| Formula | Symmetry | System | Functional | V/N [Å³/atom] |
|---|---|---|---|---|
| FePdCu₂ | P4mm | -2% uniaxial deformation along [100] | MACE-MPA-0 (machine-learned potential) | 12.9 |
| TiNb₅N₃ | Cm | - | DFT-r2SCAN | 13.2 |
| WMoRuNi | P1̄ | - | r2SCAN+rVV10 | 13.7 |
| In₂B₂PAs₃ | Cm | - | DFT-PBEsol | 19.3 |
| Sc₂BiS | C2/m | - | PET-MAD-S 1.6 (machine-learned potential) | 21.7 |
| La₃Tl₂ | Immm | - | rev-vdW-DF2 | 33.6 |
| TmSc₂O₄I | P4/mmm | - | SevenNet-l3i5 (machine-learned potential) | 16.3 |
| CaLaPt | Cmcm | - | DFT-PBEsol | 30.1 |
| Ag₃O₂ | R3̄m | - | DFT-PBEsol | 16.0 |
| K₂MgCdAs₂ | P4̄m2 | - | BEEF-vdW | 28.5 |
| CaZnGe | P4/nmm | - | DFT-PBEsol | 20.4 |
| YAuCuSi2 | I-4m2 | - | r2SCAN-L | 17.1 |
| Cd₅PbSSe₅ | R3 | - | PET-MAD-S 1.6 (machine-learned potential) | 29.7 |
| KGeO6I | P312 | - | SevenNet-0 (machine-learned potential) | 15.4 |
| Sr₂CaPbTe₄ | P2/m | - | DFT-r2SCAN | 35.8 |
| NbAuPd | Cmme | - | DFT-r2SCAN | 16.7 |